| Crystal | Case | Method | Smallest bond length between C of the adsorbate and Ru of the surface [angstrom] | Smallest bond length between H of the adsorbate and Ru of the surface [angstrom] | Longest C-H bond length in the adsorbate [angstrom] |
|---|---|---|---|---|---|
| CH3 adsorbed on Ru(10-15) precovered with 7.4 CH3 per nm² | 1.35 nm² cell | rev-vdW-DF2 | 2.15 | 2.00 | 1.14 |